First-principles data

[TPSS] WMo5C6 (Amm2), -0.5% uniaxial strain along [001]: D(E) averaged from about 0.4 eV below to about 0.4 eV above E_F = 0.211 states/eV per atom, E_strain = 0.460 meV per atom, stress along the uniaxial loading direction (positive for tension) = -2.745 GPa
[DFT (PBE)] CoAuTe4 (P21/c), on the lattice of CoCuTe4: D(E) averaged from about 0.4 eV below to about 0.4 eV above E_F = 0.516 states/eV per atom
[DFT (PBE)] Si8C5Ge3 (Pm), at 20 GPa: D(E) averaged from about 0.4 eV below to about 0.4 eV above E_F = 0.175 states/eV per atom
[MS2] BiGaSe₂Te (P3m1), under 1.5 GPa: D(E) averaged from about 0.4 eV below to about 0.4 eV above E_F = 0.198 states/eV per atom
[r2SCAN meta-GGA] AgCuSn₂ (P3m1): D(E) averaged from about 0.4 eV below to about 0.4 eV above E_F = 0.314 states/eV per atom
[DFT-LDA] ordered HfRuAs₀.₅P₀.₅ (P6̄), under biaxial strain of -2% in the (0001) plane: D(E) averaged from about 0.4 eV below to about 0.4 eV above E_F = 0.419 states/eV per atom, E_strain = 14.77 meV per atom, mean biaxial stress (tension positive) = -8.040 GPa
[AM05] Te (Pm3̄m), under 4 GPa: D(E) averaged from about 0.4 eV below to about 0.4 eV above E_F = 0.517 states/eV per atom
[RPBE] cohenite (Fe₃C), +2% strain applied along the [001] axis: D(E) averaged from about 0.4 eV below to about 0.4 eV above E_F = 0.827 states/eV per atom, spin polarization around the Fermi energy = -27.77 %, largest single-site spin moment (m_max) = 2.025 Bohr magnetons
[DFT (PBEsol)] Pb₃C₂Ge (P3m1), under 1 GPa: D(E) averaged from about 0.4 eV below to about 0.4 eV above E_F = 0.243 states/eV per atom
[SCAN] NbRu₃O₈ (Cmmm): D(E) averaged from about 0.4 eV below to about 0.4 eV above E_F = 0.501 states/eV per atom
[DFT (PBEsol)] Ba₂Cu₃O₄Cl₂ (I4/mmm), applied [001]–[100] shear of +2.25%: D(E) averaged from about 0.4 eV below to about 0.4 eV above E_F = 0.294 states/eV per atom, E_strain = 0.366 meV per atom, shear stress = 0.322 GPa
[optB88-vdW] NbWMo₂Se₈ (Pmm2), under biaxial strain of +1.6% in the (010) plane (remark: doubtful): D(E) averaged from about 0.4 eV below to about 0.4 eV above E_F = 0.258 states/eV per atom
[r2SCAN meta-GGA] Cu₃Se₂Te (P3m1): D(E) averaged from about 0.4 eV below to about 0.4 eV above E_F = 0.336 states/eV per atom
[optB88-vdW] NbMo3Se8 (Pm): D(E) averaged from about 0.4 eV below to about 0.4 eV above E_F = 0.353 states/eV per atom
[rev-vdW-DF2] FeTe (Cmme): D(E) averaged from about 0.4 eV below to about 0.4 eV above E_F = 0.830 states/eV per atom, largest single-site spin moment (m_max) = 1.784 Bohr magnetons [experiment: FeTe (P4/nmm): ordered moment 2 μB (for Fe, approximate, slightly off-stoichiometric)]
[RPBE] BaCuFeAs₂ (F222), at the lattice parameters of BaAgFeAs₂: D(E) averaged from about 0.4 eV below to about 0.4 eV above E_F = 0.405 states/eV per atom, largest single-site spin moment (m_max) = 2.978 Bohr magnetons